{"compound": "HfCoNiSi2", "space_group": "I-4m2", "system": "(100) surface, 3.7 Å film", "method": "PBE", "remark": "doubtful: it includes the strain energy of another functional's geometry", "E_surf [J/m²]": 2.1}
{"compound": "tetragonal BaCu2As2(101) surface", "space_group": "I4/mmm", "system": "d_slab = 7.9 Å", "method": "PBEsol", "E_surf [J/m²]": 0.7}
{"compound": "GaAlSb2", "space_group": "P3m1", "system": "(11-20) surface, 6.6 Å film", "method": "SevenNet-l3i5 (machine-learned potential)", "E_surf [J/m²]": 0.4}
{"compound": "monoclinic Ni3Sn2Sb2(001) surface", "space_group": "C2/m", "system": "d_slab = 10.2 Å", "method": "PBEsol", "E_surf [J/m²]": 0.9}
{"compound": "rutile-type MgF2(001) surface", "system": "d_slab = 7.7 Å", "method": "PBE", "E_surf [J/m²]": 1.0}
{"compound": "CuAl3", "space_group": "R-3m", "system": "(11-20) surface, 7.1 Å film", "method": "EAM (force field)", "E_surf [J/m²]": 1.2}
{"compound": "rhombohedral HgInAlO4(11-20) surface", "space_group": "R3m", "system": "d_slab = 5.0 Å", "method": "PBE", "E_surf [J/m²]": 0.5}
{"compound": "MnZnSe2", "space_group": "P3m1", "system": "(11-20) surface, 6.1 Å film", "method": "PBEsol", "E_surf [J/m²]": 0.4}